| Crystal | Space group | Theory | Theoretical maximum solar cell efficiency for a film 50 nm thick [%] | Optical birefringence at 589 nm | RI at 589 nm | Calculated energy of the absorption threshold above the fundamental gap [eV] |
|---|---|---|---|---|---|---|
| orthorhombic RbKAsP2 | Fmmm | an independent-particle absorption spectrum (r²SCAN+rVV10, shifted to HSE06's gap) | 15.1 | 2.732 | 3.19 | 0.28 |
| triclinic PdSBrCl | P-1 | an independent-particle absorption spectrum (r²SCAN+rVV10, shifted to HSE06's gap) | 7.9 | 0.662 | 2.85 | 0.16 |